Calculated properties

(100)-oriented PdNiGe₂ surface (Pmn2₁), 3.5 Å film by PBEsol → mean nearest-neighbour distance 2.441 Å, slab thickness between the outermost nuclei 2.691 Å, shortest interatomic contact 2.441 Å
MnFeNi (Pmmm), (110) surface, 6.0 Å film by PBEsol (remark: doubtful) → mean nearest-neighbour distance 2.399 Å, slab thickness between the outermost nuclei 4.047 Å, shortest interatomic contact 2.330 Å